Calculated properties

With r²SCAN on HSE06 geometries, we obtain for Nb on Zr's site next to Si on Zr's site in monoclinic ZrO2 [P21/c] (charge -1, spin 1, about C1 symmetry, nucleus: O with 3 Zr at 2.13 to 2.25 Å and 1 Nb at 2.21 Å, 2.21 Å from the atom with the most spin) a quadrupole coupling eQVzz/h of ¹⁷O of -0.94 MHz and a net spin on the atom (in its Voronoi cell) of 0.055 electrons.
Calculations on the complex formed by H at an interstitial site and Cl substituting for C (H_i–Cl_C) in 4H-silicon carbide [P63mc] (on the hexagonal site of C, net spin 1 μB at charge +1 and 0 μB at charge 0, in a metastable form at charge +1) with r²SCAN (remark: depends on the cell's size; such values missed their lab check) yield a relaxation energy (charge +1, from the geometry of charge 0) of 0.42 eV, a Huang Rhys factor (charge +1, from the geometry of charge 0) of 6.9, an effective phonon energy (charge +1, along the +1/0 configuration coordinate) of 54 meV, a relaxation energy (charge 0, from the geometry of charge +1) of 0.29 eV, a Huang Rhys factor (charge 0, from the geometry of charge +1) of 4.6 and an effective phonon energy (charge 0, along the +1/0 configuration coordinate) of 52 meV.
With r²SCAN, we obtain for oxygen-vacancy–nitrogen complex near the interface of an amorphous HfO2 film on amorphous SiO2 (1.2 Å into the amorphous HfO2 from interface 1) (remark: one site in one model; a nearby site is lower; a lower state of another sort isn't counted; a lower structure may be missing; not checked against measurements) a passivation reaction energy (negative if exothermic) exchanging atoms with N2 molecules (Fermi level at mid-gap of amorphous HfO2) of -0.71 eV and a passivation reaction energy (negative if exothermic) from NH3, releasing 3/2 H2 (Fermi level at mid-gap of amorphous HfO2) of 0.28 eV.
With PBEsol ΔSCF on r²SCAN+rVV10 geometries, we obtain for a surface Ti atom (bonded to 7 Si, and to N of the adsorbate; 0.2 Å above the adsorbate-free surface's top heavy atom) beside reacted HfCp(NMe2)3 (split into C6H18HfN3 (on Si and Ti) and C5H5 (on Ti)) on bare C54-phase TiSi2(001) (coverage 0.64 per nm²) (remark: its lab check passed, but had no case like this; the thin slab distorts; the surface is metastable, as it has a lower form; its calibration, in a metal, may not carry over; other products may be lower) a core-level Ti 2p3/2 binding energy (from the Fermi level, calibrated to one measured line) of 454.00 eV.
With BEEF-vdW on rev-vdW-DF2 geometries, we obtain for an ordered monolayer of the amine C18H39N (R-NH2 → RNH2*, R = octadecyl) on bare Pt(111) substrate (5 molecules per nm², 1 per cell) (remark: this kind of calculation missed its lab check; such changes were mostly too negative) a change in work function on coating of -3.60 eV.
Calculations on C on As's site with added H near the interface of Al2O3 on As-terminated In0.5Ga0.5As(001) (3.8 Å into the In0.5Ga0.5As from interface 1, the upper As-terminated (001) face of In0.5Ga0.5As against Al2O3) with HSE (remark: one site in one model) yield a net spin moment (charge state -1) of 1 μB and a largest Hirshfeld spin of one atom, on In (charge state -1) of 0.34 μB.
With GGA-PBEsol, we obtain for the band of the symmetric N-H stretch of weakly hydrogen-bonded NH2 bonded to Si (3 modes per cell) at the reacting site before the step N-H* + Si(nPr)(OMe)3 → N-Si(nPr)(OMe)2* + MeOH on β-Si3N4(0001) with surface densities of 6.0 nm⁻² for NH2 and 6.0 nm⁻² for NH (1.5 nm² cell) (remark: not checked against measurements; rough, from few k-points) an infrared intensity (per cell, summed over both in-plane directions) of 760 km/mol.
With RPBE, we obtain for a 5-atom Re cluster on bare RuAl(110) (unreacted with the surface) (remark: the same calculation in r2SCAN+rVV10 missed its lab check) an energy of the heaped or upright form less the flat-lying form of 0.04 eV.
With rev-vdW-DF2, we obtain for Co(iPr-dad)2 adsorbed on Co/Si-terminated CoSi(100) precovered with 14.1 Si per nm² (1.56 nm² cell, iPr-dad: 1,4-diisopropyl-1,4-diazabutadiene) (remark: this method missed its lab check on clean surfaces; the surface itself rearranges) an adsorption energy (negative if bound) of -1.79 eV and a change in adsorption energy from the clean surface (positive if weaker) of 0.37 eV.
Calculations on Zr on Hf's site next to interstitial O in HfO2 [Pca21] (charge -1, spin 1/2, about C1 symmetry, nucleus: O with 3 Hf at 2.03 to 2.18 Å, 2.37 Å from the atom with the most spin) with r²SCAN on HSE06 geometries (remark: this charge is never the stable one; the electron may be partly the host's own; in a test radical the isotropic part was over 25% off the all-electron value) yield an isotropic ¹⁷O hyperfine coupling a of -4.73 MHz and an axial ¹⁷O hyperfine coupling b (A∥ = a + 2b) of -3.58 MHz.
Calculations on an O atom (bonded to 2 In and 1 Zn; 2.82 Å from the defect) at an O vacancy with one H 3.7 Å away (charge -1; as H on metal; the missing O was bonded to 1 In and 2 Zn; the metals nearest to the vacant site are Zn at 1.7 Å, In at 1.8 Å, Zn at 1.8 Å, Zn at 3.0 Å and In at 3.4 Å) in amorphous In-Zn oxide (In:Zn = 2:1) with r²SCAN (remark: such values missed their lab check; a learned potential made the glass; it may ionize in a larger cell; metals trap two of the electrons, and in HSE06 such forms are almost never as stable as charge +1) yield a quadrupole coupling C_Q of ¹⁷O of 5.27 MHz and a field-gradient asymmetry η of 0.36.
With HSE06 + one-dimensional multiphonon theory, we obtain for Ni substituting for La (NiLa) in A-type lanthana (net spin 2 μB at charge -1 and 1 μB at charge -2, in a metastable form at charge -1) (remark: it has rearranged away from the named sites; the host also self-traps holes; other routes probably dominate; such values missed their lab check badly, and real capture can be far faster) a direct multiphonon capture cross-section at 300 K (hole capture at charge -2) of 8e-24 cm², a direct multiphonon capture cross-section at 450 K (hole capture at charge -2) of 6.4e-22 cm², a direct multiphonon capture coefficient at 300 K (hole capture at charge -2) of 6.2e-17 cm³/s and an activation energy of the capture cross-section near 300 K (hole capture at charge -2) of 0.26 eV.